Computed values

Compound & Space group & Functional & net magnetic moment μ [μ_B/atom] \\
\hline
Ta-Co-Ga compound TaCoGa & P$\bar{6}$2m & r2SCAN & 0.3 \\